ReTe$_{2}$Cl$_{12}$ (P$\bar{1}$), ε_[001] = -1.2%, uniaxial by r2SCAN+rVV10 => distance from rhenium to the furthest atom in its first coordination sphere 2.359 Å, average Poisson strain 0.292 %
W2ReSSe5 (Cm), -1.5% biaxial strain in the (001) plane by r2SCAN+D3(BJ) => distance from rhenium to the furthest atom in its first coordination sphere 2.528 Å, relative change in the (001) interplanar spacing 1.118 %